DFT results

Crystal & Symmetry & Method & Remark & Result \\
\hline
Hf3NiPt2GaAl2 & Amm2 & r2SCAN & - & formation energy from the elements -1.0 eV atom⁻¹ \\
CuOsF6 & R-3, No. 148 & r2SCAN & - & calculated minimum direct band gap 0.09 eV; calculated Eg^SOC 0.00 eV \\
Nb3V(PO4)6 & P1 & r2SCAN+U & - & magnetization M 0.1 μB per atom \\
Fe7Al2 & P-3m1 & r2SCAN & - & logarithmic volume derivative of the magnetic moment 0.68; modulus of hydrostatic compression 156 GPa \\
MgGaRhO4 & Imma, No. 74 & r2SCAN & - & avg. Bader charge (Mg) 1.76 e; avg. Bader charge (Ga) 1.92 e; avg. Bader charge (Rh) 1.34 e; avg. Bader charge (O) -1.26 e \\
CsBiFeCl6 & C2, No. 5 & r2SCAN+U+rVV10 shifted to the HSE06 gap & - & direct-transition absorption onset at α = 1 × 10⁴ cm⁻¹ 3.82 eV; calculated absorption onset relative to the band gap 0.11 eV; direct-transition absorption onset at α = 10 × 10⁴ cm⁻¹ 4.94 eV; absorption coefficient at 589 nm from direct transitions 0.00 per μm; ideal solar cell efficiency for a 0.5 μm thick absorber with direct absorption only 0.1 % \\
Li5InO4 & P2/m, No. 10 & r2SCAN with spin–orbit coupling & - & spin splitting of the valence band 0.00 meV; valence-band spin-splitting coefficient α 0.00 eV Å; spin-splitting energy ΔE (CB) 0.00 meV; spin-splitting parameter α of the conduction band 0.00 eV Å \\
RaMoO3 & P4/mmm, No. 123 & HSE06 & - & calculated bandgap 0.0 eV \\
Ta3GaN & Cmcm, No. 63 & r2SCAN & - & Ta 5d PDOS at EF (states/eV/Ta atom) 0.54; Ga 4s PDOS at EF (states/eV/Ga atom) 0.010; Ga 4p PDOS at EF (states/eV/Ga atom) 0.10; N 2p PDOS at EF (states/eV/N atom) 0.093 \\
ErAgTe2 & P-421m, No. 113 & r2SCAN+rVV10 & - & average electron effective mass 0.49 m0 \\
La2Au2Zn & C2/m & r2SCAN & - & avg. Bader charge (La) 1.46 e; avg. Bader charge (Au) -1.41 e; avg. Bader charge (Zn) -0.12 e \\
V4InAlN2 & P-6m2, No. 187 & r2SCAN & - & 11 component of the elastic stiffness tensor in Voigt notation 314 GPa; 12 component of the elastic stiffness tensor in Voigt notation 63.3 GPa; 13 component of the elastic stiffness tensor in Voigt notation 98.3 GPa; 33 component of the elastic stiffness tensor in Voigt notation 299 GPa; 44 component of the elastic stiffness tensor in Voigt notation 110 GPa \\
Cd4GeS6 & Cc, No. 9 & r2SCAN & - & bulk elastic modulus 40 GPa \\
Mn2(PO4)(P2O7) & P-1, No. 2 & r2SCAN+U & - & 44 component of the elastic stiffness tensor in Voigt notation 65.1 GPa; 55 component of the elastic stiffness tensor in Voigt notation 52.1 GPa; 66 component of the elastic stiffness tensor in Voigt notation 53.3 GPa; 14 component of the elastic stiffness tensor in Voigt notation -4.9 GPa; 15 component of the elastic stiffness tensor in Voigt notation 12.2 GPa; 16 component of the elastic stiffness tensor in Voigt notation -18.6 GPa \\
Na2CeGeSe4 & P2/m & HSE06 & - & calculated bandgap 1.0 eV \\
K3BiS3 & P213, No. 198 & r2SCAN+rVV10 shifted to the HSE06 gap & - & direct-transition absorption onset at α = 10 × 10⁴ cm⁻¹ 3.46 eV; absorption coefficient at 589 nm from direct transitions 0.00 per μm; ideal solar cell efficiency for a 0.5 μm thick absorber with direct absorption only 1.6 % \\
Ti5Sb3 & P63/mcm, No. 193 & r2SCAN & - & unscreened plasma frequency 2.13 eV; root-mean-square Fermi velocity 2.16 ×10⁵ m/s; λ × ρ0 27.9 ×10⁻¹⁶ Ω m²; smallest intraband plasma frequency 1.63 eV; largest principal plasma frequency 2.88 eV; best-axis ρλ 17.8 ×10⁻¹⁶ Ω m² \\
C6H8KN5O2 & C2/c & r2SCAN+rVV10 & - & formation energy from the elements -0.3 eV atom⁻¹ \\
ScNiP & Pnma, No. 62 & r2SCAN & metallic, and in good metals electrons carry most of the heat & B/G ratio 1.62; longitudinal sound velocity 7.31 km s⁻¹; shear-wave speed cs 4.25 km s⁻¹; vm 4.72 km s⁻¹; TD 585 K; minimum phonon thermal conductivity 1.5 W m-1 K-1 \\
Ca3Pd2Cu7 & R-3m, No. 166 & r2SCAN & - & Pd 4d orbital occupancy per atom 9.6; occupied Pd 4d band center relative to the Fermi level -2.89 eV; Cu 3d orbital occupancy per atom 9.8; occupied Cu 3d band center relative to the Fermi level -3.07 eV \\
LaPd12 & I4/mmm & r2SCAN & - & V/N 17 Å^3/atom \\
GdY3S6 & P21/m & r2SCAN & - & Curie–Weiss temperature 2.6 K \\
KIn2Sn2Cl7 & Imm2, No. 44 & r2SCAN+rVV10 & - & VB1–VB2 splitting 0.17 eV \\
La2MgN2I2 & I4/mmm, No. 139 & r2SCAN+rVV10 & - & I 5p orbital occupancy per atom 5.3; I 5p-band center vs. VBM (occupied states) -3.73 eV \\